Simulation summary

Cu2ZnGeS4 [Ama2, no. 40]; M06; theoretical bandgap energy 2.29 eV; vs measured: Cu2ZnGeS4 (wurtz-stannite, Pmn21): band gap 2.25 eV (direct)
Cd2TeSO8 [P-4m2]; DFT-PBEsol; ΔH$_{f}$ -1.05 eV/atom
Nb$_{3}$PdO$_{8}$ (niobium palladium oxide) [No. 8]; SevenNet-0 (machine-learned potential); lowest optical-branch frequency at the BZ center (negative for an imaginary mode) 32.81 1/cm
ZnAl4Sb4S [R3m]; MVS; theoretical E$_{g}$ (direct) 1.199 eV
C$_{5}$H$_{7}$F$_{2}$N$_{5}$ [No. 62]; r2SCAN+D3(BJ); orientationally averaged effective hole mass (harmonic average) 2.733 m0
Ba3SrFe2Se9 [P3m1]; DFT-PBEsol (remark: not the ground state; without LO-TO splitting); highest-frequency Γ mode without LO–TO splitting 214 1/cm
MgTi$_{3}$C (magnesium titanium carbide) [No. 221], on the lattice of MgZr3C; MS-PBEl; reflectivity at 589 nm 59.74 %; index of refraction n for 589 nm light 2.849; optical extinction coefficient at a wavelength of 589 nm 3.672; index of refraction n for 193 nm light 1.204; optical extinction coefficient at a wavelength of 193 nm 1.466
Cu$_{2}$CoSiSe$_{4}$ [No. 31]; DFT-HSE06 (remark: not the ground state); maximum site-projected spin moment 2.462 μB